DFT results

hybrid DFT (HSE06) gives hcp Cd (at 1.5 GPa) an average DOS within approximately ±0.2 eV of the Fermi level of 0.185 states/eV per atom and a mean Fermi velocity ⟨vF⟩ of 16.37 10⁵ m/s.
AM05 gives TaMoGe2Si2 [No. 12] an average DOS within approximately ±0.2 eV of the Fermi level of 0.283 states/eV per atom.
hybrid DFT (HSE06) predicts that Y2Se3 [No. 70] has a theoretical direct band gap of 2.211 eV.
DFT (r2SCAN) gives Na2MgZnAs2 [No. 115] an a-axis lattice constant of 4.241 Å, a unit-cell edge length c of 7.104 Å, a density of 3.711 g/cm³ and a mean distance to the closest neighbouring atom of 2.755 Å.